Calculated properties

glaserite-type K3ScV2O8 was studied in r²SCAN, where its electron DOS mass mde equals 2.6 m_e, its 300 K effective density of conduction-band states NC equals 1.1e+20 cm^-3, its gap to the next-higher conduction band equals 0.00 eV, its hole effective mass mh* equals 2.9 m_e, its mh* (DOS) equals 8.6 m_e and its NV (300 K) equals 6.3e+20 cm^-3.

KPaV2O8 (P-3m1) was studied in r²SCAN, where its electron DOS mass mde equals 4.1 m_e, its 300 K effective density of conduction-band states NC equals 2.1e+20 cm^-3, its gap to the next-higher conduction band equals 0.00 eV, its hole effective mass mh* equals 2.5 m_e, its mh* (DOS) equals 8.0 m_e and its NV (300 K) equals 5.7e+20 cm^-3.

2H-CuGaO2 (P63/mmc) was studied in r²SCAN, where its electron DOS mass mde equals 0.50 m_e, its 300 K effective density of conduction-band states NC equals 8.9e+18 cm^-3, its gap to the next-higher conduction band equals 1.29 eV, its hole effective mass mh* equals 2.9 m_e, its mh* (DOS) equals 20 m_e and its NV (300 K) equals 2.3e+21 cm^-3.

Within r²SCAN, Li2PbHgF8 (C2/m) is found to have an electron DOS mass mde of 0.83 m_e, a 300 K effective density of conduction-band states NC of 1.9e+19 cm^-3, a gap to the next-higher conduction band of 1.98 eV, a hole effective mass mh* of 3.1 m_e, a mh* (DOS) of 11 m_e and a NV (300 K) of 8.6e+20 cm^-3.

CeCu2NpO2S2 (P4mm) was studied in r²SCAN, where its electron DOS mass mde equals 1.4 m_e, its 300 K effective density of conduction-band states NC equals 4e+19 cm^-3, its separation between the lowest conduction band and the next one of the same spin equals 0.40 eV, its opposite-spin CB edge relative to the overall CB minimum equals 0.40 eV, its hole effective mass mh* equals 20 m_e and its mh* (DOS) equals 12 m_e.

Within r²SCAN, perovskite KMgF3 (Pm-3m) is found to have an electron DOS mass mde of 0.52 m_e, a 300 K effective density of conduction-band states NC of 9.4e+18 cm^-3, a gap to the next-higher conduction band of 2.52 eV, a hole effective mass mh* of 3.8 m_e, a mh* (DOS) of 13 m_e and a NV (300 K) of 1.2e+21 cm^-3.

Within r²SCAN+rVV10, Na2GeSe3 (P21/c) is found to have an electron DOS mass mde of 0.43 m_e, a 300 K effective density of conduction-band states NC of 7e+18 cm^-3, a gap to the next-higher conduction band of 0.25 eV, a hole effective mass mh* of 0.79 m_e, a mh* (DOS) of 1.1 m_e and a NV (300 K) of 2.7e+19 cm^-3.

Within r²SCAN+U, BaNiNpO6 (C2) is found to have an electron DOS mass mde of 16 m_e, a 300 K effective density of conduction-band states NC of 1.6e+21 cm^-3, a separation between the lowest conduction band and the next one of the same spin of 0.03 eV, a hole effective mass mh* of 8.9 m_e, a mh* (DOS) of 10 m_e and a NV (300 K) of 8.1e+20 cm^-3.

Within r²SCAN+rVV10, CuAlBr2Cl2 (C2) is found to have an electron DOS mass mde of 0.38 m_e, a 300 K effective density of conduction-band states NC of 5.9e+18 cm^-3, a gap to the next-higher conduction band of 1.19 eV, a hole effective mass mh* of 10 m_e, a mh* (DOS) of 12 m_e and a NV (300 K) of 1e+21 cm^-3.

Ag4ScF7 (C2/m) was studied in r²SCAN, where its electron DOS mass mde equals 0.59 m_e, its 300 K effective density of conduction-band states NC equals 1.1e+19 cm^-3, its gap to the next-higher conduction band equals 1.93 eV, its hole effective mass mh* equals 6.8 m_e, its mh* (DOS) equals 11 m_e and its NV (300 K) equals 9e+20 cm^-3.

Within r²SCAN, Ba2Ag8Se7 (Pmn21) is found to have an electron DOS mass mde of 0.51 m_e, a 300 K effective density of conduction-band states NC of 9.2e+18 cm^-3, a gap to the next-higher conduction band of 0.17 eV, a hole effective mass mh* of 0.98 m_e, a mh* (DOS) of 1.7 m_e and a NV (300 K) of 5.7e+19 cm^-3.

Within r²SCAN, LiAgPb2F6 (R-3) is found to have an electron DOS mass mde of 2.1 m_e, a 300 K effective density of conduction-band states NC of 7.6e+19 cm^-3, a gap to the next-higher conduction band of 0.75 eV, a hole effective mass mh* of 20 m_e, a mh* (DOS) of 30 m_e and a NV (300 K) of 4.1e+21 cm^-3.

Within r²SCAN+U, BaFeSi4O10 (P4/ncc) is found to have an electron DOS mass mde of 0.34 m_e, a 300 K effective density of conduction-band states NC of 5e+18 cm^-3, a separation between the lowest conduction band and the next one of the same spin of 0.32 eV, an opposite-spin CB edge relative to the overall CB minimum of 0.27 eV, a mh* (DOS) of 12 m_e and a NV (300 K) of 1.1e+21 cm^-3.

Within r²SCAN+rVV10, KLiMgCl4 (P21/m) is found to have an electron DOS mass mde of 0.44 m_e, a 300 K effective density of conduction-band states NC of 7.4e+18 cm^-3, a gap to the next-higher conduction band of 1.19 eV, a hole effective mass mh* of 1.9 m_e, a mh* (DOS) of 3.7 m_e and a NV (300 K) of 1.8e+20 cm^-3.

Within r²SCAN+rVV10, RbLiCeBr6 (P-31c) is found to have an electron DOS mass mde of 37 m_e, a 300 K effective density of conduction-band states NC of 5.5e+21 cm^-3, a gap to the next-higher conduction band of 0.00 eV, a hole effective mass mh* of 17 m_e, a mh* (DOS) of 22 m_e and a NV (300 K) of 2.6e+21 cm^-3.

SnP4O12 (Pbcn) was studied in r²SCAN, where its electron DOS mass mde equals 0.81 m_e, its 300 K effective density of conduction-band states NC equals 1.8e+19 cm^-3, its gap to the next-higher conduction band equals 0.42 eV, its hole effective mass mh* equals 14 m_e, its mh* (DOS) equals 8.7 m_e and its NV (300 K) equals 6.5e+20 cm^-3.

C11H9NO2Se (P-1) was studied in r²SCAN+rVV10, where its electron DOS mass mde equals 7.7 m_e, its 300 K effective density of conduction-band states NC equals 5.4e+20 cm^-3, its gap to the next-higher conduction band equals 0.04 eV, its hole effective mass mh* equals 4.7 m_e, its mh* (DOS) equals 7.4 m_e and its NV (300 K) equals 5e+20 cm^-3.

Within r²SCAN+rVV10, Cd3In2S6 (R3) is found to have an electron DOS mass mde of 0.21 m_e, a 300 K effective density of conduction-band states NC of 2.4e+18 cm^-3, a gap to the next-higher conduction band of 1.35 eV, a hole effective mass mh* of 1.3 m_e, a mh* (DOS) of 2.9 m_e and a NV (300 K) of 1.2e+20 cm^-3.

Within r²SCAN, NaHg2AlF8 (C2/m) is found to have an electron DOS mass mde of 0.59 m_e, a 300 K effective density of conduction-band states NC of 1.1e+19 cm^-3, a gap to the next-higher conduction band of 2.41 eV, a hole effective mass mh* of 4.4 m_e, a mh* (DOS) of 9.2 m_e and a NV (300 K) of 7e+20 cm^-3.

Within r²SCAN+U, CsFeF4 (Pmma) is found to have an electron DOS mass mde of 31 m_e, a 300 K effective density of conduction-band states NC of 4.3e+21 cm^-3, a separation between the lowest conduction band and the next one of the same spin of 0.00 eV, a hole effective mass mh* of 5.4 m_e, a mh* (DOS) of 11 m_e and a NV (300 K) of 8.7e+20 cm^-3.

(NH4)2FeCl5·H2O (Pnma) was studied in r²SCAN+U+rVV10, where its electron DOS mass mde equals 25 m_e, its 300 K effective density of conduction-band states NC equals 3.2e+21 cm^-3, its separation between the lowest conduction band and the next one of the same spin equals 0.00 eV, its hole effective mass mh* equals 2.2 m_e, its mh* (DOS) equals 7.6 m_e and its NV (300 K) equals 5.2e+20 cm^-3.

Within r²SCAN+rVV10, KNa2BS3 (Pmmn) is found to have an electron DOS mass mde of 2.8 m_e, a 300 K effective density of conduction-band states NC of 1.2e+20 cm^-3, a gap to the next-higher conduction band of 0.00 eV, a hole effective mass mh* of 1.2 m_e, a mh* (DOS) of 1.5 m_e and a NV (300 K) of 4.8e+19 cm^-3.

Within r²SCAN+rVV10, ordered Hg0.2Cd0.8Se (P3m1) is found to have an electron DOS mass mde of 0.069 m_e, a 300 K effective density of conduction-band states NC of 4.6e+17 cm^-3, a gap to the next-higher conduction band of 0.55 eV, a hole effective mass mh* of 0.99 m_e, a mh* (DOS) of 1.3 m_e and a NV (300 K) of 3.8e+19 cm^-3.

NaGaBr4 (Pnma) was studied in r²SCAN+rVV10, where its electron DOS mass mde equals 0.54 m_e, its 300 K effective density of conduction-band states NC equals 1e+19 cm^-3, its gap to the next-higher conduction band equals 0.20 eV, its hole effective mass mh* equals 2.9 m_e, its mh* (DOS) equals 5.5 m_e and its NV (300 K) equals 3.2e+20 cm^-3.

SrZnF6 (P-1) was studied in r²SCAN, where its electron DOS mass mde equals 3.0 m_e, its 300 K effective density of conduction-band states NC equals 1.3e+20 cm^-3, its separation between the lowest conduction band and the next one of the same spin equals 0.07 eV, its hole effective mass mh* equals 3.0 m_e, its mh* (DOS) equals 3.1 m_e and its NV (300 K) equals 1.4e+20 cm^-3.

C22H16N2O (P1) was studied in r²SCAN+rVV10, where its electron DOS mass mde equals 4.6 m_e, its 300 K effective density of conduction-band states NC equals 2.5e+20 cm^-3, its gap to the next-higher conduction band equals 0.39 eV, its hole effective mass mh* equals 24 m_e, its mh* (DOS) equals 13 m_e and its NV (300 K) equals 1.2e+21 cm^-3.

Within r²SCAN, Cs2LaPuO6 (Fm-3m) is found to have an electron DOS mass mde of 23 m_e, a 300 K effective density of conduction-band states NC of 2.8e+21 cm^-3, a separation between the lowest conduction band and the next one of the same spin of 0.00 eV, a hole effective mass mh* of 1.7 m_e, a mh* (DOS) of 3.2 m_e and a NV (300 K) of 1.4e+20 cm^-3.

Within r²SCAN+U, Ba2NdUO6 (C2/m) is found to have an electron DOS mass mde of 3.3 m_e, a 300 K effective density of conduction-band states NC of 1.5e+20 cm^-3, a separation between the lowest conduction band and the next one of the same spin of 0.07 eV, a mh* (DOS) of 35 m_e, a NV (300 K) of 5.2e+21 cm^-3 and a ΔE to next VB (same spin) of 1.31 eV.

Na2MgNiF6 (P21/c) was studied in r²SCAN+U, where its electron DOS mass mde equals 16 m_e, its 300 K effective density of conduction-band states NC equals 1.5e+21 cm^-3, its separation between the lowest conduction band and the next one of the same spin equals 0.00 eV, its hole effective mass mh* equals 20 m_e, its mh* (DOS) equals 17 m_e and its NV (300 K) equals 1.7e+21 cm^-3.

SrW2O6 (C2/m) was studied in r²SCAN+U, where its electron DOS mass mde equals 5.2 m_e, its 300 K effective density of conduction-band states NC equals 3e+20 cm^-3, its separation between the lowest conduction band and the next one of the same spin equals 0.37 eV, its opposite-spin CB edge relative to the overall CB minimum equals 0.64 eV, its hole effective mass mh* equals 4.5 m_e and its mh* (DOS) equals 5.3 m_e.

Within r²SCAN+rVV10, Cs2RbSr2Cl7 (I4/mmm) is found to have an electron DOS mass mde of 0.45 m_e, a 300 K effective density of conduction-band states NC of 7.5e+18 cm^-3, a gap to the next-higher conduction band of 0.62 eV, a hole effective mass mh* of 6.7 m_e, a mh* (DOS) of 8.4 m_e and a NV (300 K) of 6.1e+20 cm^-3.

Within r²SCAN+rVV10, Rb3Hg2Cl7 (I4/mmm) is found to have an electron DOS mass mde of 0.50 m_e, a 300 K effective density of conduction-band states NC of 8.8e+18 cm^-3, a gap to the next-higher conduction band of 1.50 eV, a hole effective mass mh* of 0.95 m_e, a mh* (DOS) of 3.1 m_e and a NV (300 K) of 1.4e+20 cm^-3.